Calculated properties

m-HfO2, Li_i-Ca_Hf, charge 0, spin 1/2, about C1 symmetry, nucleus: Hf with 7 O at 2.04 to 2.24 Å, 3.43 Å from the atom with the most spin | HSE06 (remark: this charge is never the stable one) | N↑ − N↓ in the atom's Voronoi cell: -0.004 electrons | d-orbital spin population in the atom's PAW sphere: -0.004 electrons
tetragonal rutile SnO2, Cu_Sn, charge 0, spin 3/2, about C2v symmetry, nucleus: Sn with 6 O at 2.02 to 2.22 Å, 3.92 Å from the atom with the most spin, mean of 2 alike | DD-PBE0 on HSE06 geometries (remark: the ground state is unsure) | N↑ − N↓ in the atom's Voronoi cell: -0.006 electrons
HfZrO4 in Pc, Ga on Hf's site next to interstitial H, polar orthorhombic phase, Hf and Zr in alternate (001) planes, charge +1, spin 1/2, about C1 symmetry, nucleus: Hf with 7 O at 2.09 to 2.29 Å, 3.49 Å from the atom with the most spin | HSE06 (remark: a lower, rearranged state exists) | N↑ − N↓ in the atom's Voronoi cell: -0.004 electrons | d-orbital spin population in the atom's PAW sphere: -0.004 electrons
4H-SiC in P6_3mc, #186, complex of a substitutional vanadium impurity at the silicon site and a substitutional scandium impurity at the silicon site, 4H polytype, charge -1, spin 1/2, on the quasi-cubic site of Si and the quasi-cubic site of Si, about C1 symmetry, nucleus: Si with 4 C at 1.86 to 1.89 Å, 3.07 Å from the atom with the most spin, mean of 2 alike | HSE06 | N↑ − N↓ in the atom's Voronoi cell: 0.008 electrons | local s-channel spin population (PAW-sphere projection): 0.003 electrons | p-orbital spin population in the atom's PAW sphere: 0.004 electrons
β-Si3N4, Ag_Si, charge 0, spin 3/2, about Cs symmetry, nucleus: Si with 4 N at 1.72 to 1.73 Å, 1.73 Å from the atom with the most spin, the lower in axial coupling's size of 2 such | DD-PBE0 on HSE06 geometries | N↑ − N↓ in the atom's Voronoi cell: 0.003 electrons
zinc blende GaP, W_Ga, charge +1, spin 1, about Td symmetry, nucleus: P with 1 W at 2.36 Å and 3 Ga at 2.40 Å, 2.36 Å from the atom with the most spin, mean of 4 alike | HSE06 | N↑ − N↓ in the atom's Voronoi cell: 0.017 electrons | local s-channel spin population (PAW-sphere projection): -0.005 electrons | p-orbital spin population in the atom's PAW sphere: -0.032 electrons | d-orbital spin population in the atom's PAW sphere: 0.017 electrons
diamond-cubic Ge in Fd-3m, #227, Fe_Ge, at the measured lattice, charge -2, spin 2, about D2d symmetry, nucleus: Ge with 4 Ge at 2.43 to 2.46 Å, 4.01 Å from the atom with the most spin, mean of 4 alike | r2SCAN on HSE06 geometries | N↑ − N↓ in the atom's Voronoi cell: 0.009 electrons
HfSiO4 in I41/amd, vanadium (V, which isn't a vacancy) on Hf's site, charge 0, spin 1/2, about D2d symmetry, nucleus: Si with 4 O at 1.63 Å, 2.94 Å from the atom with the most spin, mean of 2 alike | HSE06 | N↑ − N↓ in the atom's Voronoi cell: 0.000 electrons
monoclinic ZrO2, Cr_Zr, charge +1, spin 1/2, about C1 symmetry, nucleus: Cr with 6 O at 1.62 to 2.28 Å, part of the defect and with the most spin | HSE06 | N↑ − N↓ in the atom's Voronoi cell: 1.188 electrons | local s-channel spin population (PAW-sphere projection): 0.008 electrons | p-orbital spin population in the atom's PAW sphere: 0.013 electrons | d-orbital spin population in the atom's PAW sphere: 1.174 electrons
diamond cubic Si in Fd-3m, Ag on Si's site next to interstitial H, charge 0, spin 1, about C3v symmetry, nucleus: Si with 3 Si at 2.32 to 2.33 Å and 1 Ag at 2.44 Å, with the most spin, mean of 3 alike | DD-PBE0 on HSE06 geometries (remark: not fully relaxed) | N↑ − N↓ in the atom's Voronoi cell: 0.274 electrons